Computed values

r2SCAN meta-GGA run on RuAl [Pm-3m], free-standing 1.9 nm thick (110) film, 9 atomic layers, 300 K, current along [001], by projection on atomic spheres (remark: magnetic here, unlike the bulk, perhaps spuriously; functionals differ widely on its moments) finished: share of the ballistic conductance (layer 1 from the top, Al/Ru) = 12.1 %, share of the ballistic conductance (layer 2 from the top, Al/Ru) = 10.6 %, share of the ballistic conductance (layer 3 from the top, Al/Ru) = 10.3 %, share of the ballistic conductance (layer 4 from the top, Al/Ru) = 11.4 %, share of the ballistic conductance (layer 5 from the top, Al/Ru) = 11.4 %